Simulation summary

bare Cu(111), surface Cu atom (bonded to 9 Cu, and to O of the adsorbate; 0.1 Å above the adsorbate-free surface's top heavy atom) beside intact adsorbed MeSO3H, coverage 1.14 per nm²; r2SCAN+rVV10; minimum Cu–Cu bond length 2.54 Å; largest bond length d(Cu–Cu) 2.56 Å; d(Cu–O_ads) 2.14 Å